Calculations on SnGePb3 (space group Cm, No. 8) with DFT-r2SCAN yield a density of states within about 0.2 eV of the Fermi energy of 0.207 states/eV per atom.
Calculations on PtPdTe2S2 (space group Pm, No. 6) (-0.8% biaxial strain in the (001) plane) with rev-vdW-DF2 yield a density of states within about 0.2 eV of the Fermi energy of 0.366 states/eV per atom, an elastic strain energy of 0.970 meV atom⁻¹ and an average of the two in-plane principal stresses (tension taken as positive) of -0.933 GPa.